gaseous RuF3(NH2), name: amidotrifluororuthenium / G0W0@ωB97X-D3(BJ)//ωB97X-D3(BJ) (remark: not checked against measurements; a ground state's spin is unsure) / binding energy of occupied level 25 (counted from the highest, with levels of like energy grouped): 28.4 eV / binding energy of occupied level 26 (counted from the highest, with levels of like energy grouped): 34.6 eV / binding energy of occupied level 27 (counted from the highest, with levels of like energy grouped): 35.5 eV / binding energy of occupied level 28 (counted from the highest, with levels of like energy grouped): 36.2 eV
gaseous PdF(hfac), name: fluoro(hexafluoroacetylacetonato)palladium / G0W0@ωB97X-D3(BJ)//ωB97X-D3(BJ) (remark: not checked against measurements) / binding energy of occupied level 25 (counted from the highest, with levels of like energy grouped): 26.3 eV / binding energy of occupied level 26 (counted from the highest, with levels of like energy grouped): 33.7 eV / binding energy of occupied level 27 (counted from the highest, with levels of like energy grouped): 34.1 eV / binding energy of occupied level 28 (counted from the highest, with levels of like energy grouped): 38.8 eV
gaseous PtCl2(cod), name: dichloro(1,5-cyclooctadiene)platinum / G0W0@ωB97X-D3(BJ)//ωB97X-D3(BJ) (remark: not checked against measurements) / binding energy of occupied level 25 (counted from the highest, with levels of like energy grouped): 23.5 eV / binding energy of occupied level 26 (counted from the highest, with levels of like energy grouped): 25.5 eV / binding energy of occupied level 27 (counted from the highest, with levels of like energy grouped): 27.2 eV